First-principles data

crystal	case	functional	remark	result
rutile polymorph of TiO2	(100) film at 25% of the full misfit strain on IrO2, space group P42/mnm	r2SCAN+rVV10	not checked against measurements; its symmetry isn't settled	fraction of O character at the top of the valence band 0.98; Ti contribution to the conduction band minimum 0.97
NaCl-type MgO with 4 Be substituted for Mg per 16 formula units	single quasirandom supercell, space group P1, (111) film with in-plane lattice fixed to that of VN	r2SCAN+rVV10	not checked against measurements; for one orientation of the dopants	fraction of O character at the top of the valence band 0.97; O contribution to the conduction band minimum 0.50; Mg contribution to the conduction band minimum 0.31; Be contribution to the conduction band minimum 0.19